When TiSiO4 (titanium orthosilicate) in P2, No. 3 is calculated with PBEsol, the energy of formation is -2.95 eV/atom.
We ran r2SCAN on ZrSiO4 (zirconium silicate) in Pmc21, No. 26 (remark: doubtful: it includes the strain energy of another functional's geometry) and found that its energy of formation is -3.26 eV/atom. When ZrSiO4 (phase not stated) is measured, the formation enthalpy is -2033 kJ/mol (298 K).
When Ca2SnZrO6 in Fm-3m is calculated with r2SCAN, the energy of formation is -2.89 eV/atom.
When barium lead vanadium sulfide (Ba3Pb3V4S16) in C2/m, No. 12 is calculated with TPSS (remark: doubtful: it includes the strain energy of another functional's geometry), the energy of formation is -0.99 eV/atom.
We ran PW91 on ruthenium cobalt iridium silicide (Ru2CoIrSi8) in R3m, No. 160 (remark: doubtful: it includes the strain energy of another functional's geometry) and found that its energy of formation is -0.30 eV/atom.
When GeBi2S2Te2 in I-4m2 is calculated with PET-MAD-S 1.6 (machine-learned potential), the energy of formation is -0.10 eV/atom.
We ran vdW-DF-C09 on hexagonal divanadium nitride (remark: doubtful: it includes the strain energy of another functional's geometry) and found that its energy of formation is -1.30 eV/atom. Experiment gives it a formation enthalpy of -0.9138 eV/atom (298 K).
We ran SevenNet-0 (machine-learned potential) on Ge2InSbTe5 in P-3m1, No. 164 (P-3m1 atomic arrangement with 0% mixed pairs) (remark: doubtful: it includes the strain energy of another functional's geometry) and found that its energy of formation is -0.17 eV/atom.
We ran PBEsol on TaTe4 (tantalum tetratelluride) in P4/mcc, No. 124 and found that its energy of formation is -0.26 eV/atom.
We ran PBEsol on GeMgO4Zn2 in Pm, No. 6 and found that its energy of formation is -1.62 eV/atom.
When ClIn2P in P-6m2, No. 187 is calculated with rev-vdW-DF2, the energy of formation is -0.26 eV/atom.
We ran MACE-MPA-0 (machine-learned potential) on PbSrPt2O6 in P-6m2 and found that its energy of formation is -1.15 eV/atom.
When intermetallic AuHg3 in Pm-3m, No. 221 is calculated with PBE+D3(BJ), the energy of formation is 0.12 eV/atom.
When CN3Nb2Ta2 in Cmmm, No. 65 is calculated with PBEsol, the energy of formation is -1.06 eV/atom.
When strontium tin titanium oxide (Sr2SnTiO6) in P4/mmm, No. 123 is calculated with r2SCAN (remark: doubtful: it includes the strain energy of another functional's geometry), the energy of formation is -2.98 eV/atom.
When PbHgO2 in Pmma is calculated with vdW-DF-cx (remark: doubtful: it relaxed to a cell whose proportions differ from the given one's by over 8%), the energy of formation is -0.79 eV/atom.